Simulation summary

At the HISS level, B4PAsSb2(11-20) (R3m) (7.0-Å-thick slab) (remark: doubtful: it includes the strain energy of another functional's geometry) shows a γ_surf of 1.36 J m-2.
At the r2SCAN-L level, the point defect P_As in Sc4SiAsS2 (P2/m) (substitution level 1/4) shows a N(E) within ~0.4 eV of EF of 0.287 states/eV per atom.
According to GGA-PBEsol, Zr4Sb2AsP (P-3m1) has a formation energy from the elements of -1.14 eV atom⁻¹.
According to HSE06 hybrid DFT, HgGeTe (P3m1) has a N(E) within ~0.4 eV of EF of 0.107 states/eV per atom.
According to r2SCAN+rVV10, the point defect In_Sn in Cu2ZnSnSSe3 (P1) (substitution level 1/4) has a ΔE_sub of -0.51 eV.
According to EV93, the point defect Re_Si (site 2 of 2) in coesite (silica) (C2/c) (substitution level 1/8) has a total spin magnetic moment of the cell of 1 μB and a largest local spin magnetic moment μ_spin of 0.807 μB.
According to DFT-LDA, MnNiSn(110) (F-43m) (6.1-Å-thick slab) (remark: doubtful) has a spin polarization around the Fermi energy of -18.82 %.
At the r2SCAN+D3(BJ) level, a 2D slab of CdI2-type calcium iodide (2 monolayers) shows a valence band maximum below the vacuum level of 7.01 eV.
According to r2SCAN+D3(BJ), the point defect N_S (site 1 of 8) in Hf2ZrNbS8 (P3m1) (substitution level 1/24) has a ΔE_sub of 1.72 eV.
According to revTPSS, HfGeO4 (I41/amd) has a computed bandgap energy of 4.33 eV.
At the r2SCAN+SOC level, a neutral Zr vacancy (site 2 of 3) in Zr3Ti4NiSi8 (Pm) (32-atom cell) shows a N(E) within ~0.4 eV of EF of 0.474 states/eV per atom.
According to GGA-PBEsol, KAg3CdC6N6 (P312) has a lattice parameter a of 6.754 angstrom and a lattice parameter c of 8.389 angstrom.
According to GGA-PBEsol, Au3TaSe2S2 (Cmm2) has a directional harmonic mean hole mass ⟨1/mh*⟩⁻¹ of 0.443 m_0, a Voigt–Reuss–Hill shear modulus of 19.51 GPa, an isotropic Young's modulus in the Voigt–Reuss–Hill (VRH) scheme of 50.12 GPa, a largest normal-mode wavenumber at the simulation cell's Brillouin-zone center of 368.4 cm^-1, an energy relative to the composition-weighted average of Au3TaSe4 and Au3TaS4 in their P-43m forms of -4.704 meV/atom and a Poisson's ratio from the Hill-averaged bulk and shear moduli of 0.284.
According to r2SCAN meta-GGA, the point defect Pb_Cr in α-chromium (substitution level 1/32) has a lattice parameter a of 2.851 angstrom, an avg. dopant–NN distance (8 neighbors) of 2.611 angstrom and a change in cell volume per atom of 3.327 %.
In the lab, Ca2SnS4 (orthorhombic) shows a band gap of 2.32 eV. According to HSE06 hybrid DFT, Ca2SnS4 (Pbam) has a computed bandgap energy of 1.79 eV.
At the HSE06+D3(BJ) level, Nb2VS6 (Cm) shows a largest local spin magnetic moment μ_spin of 1.579 μB.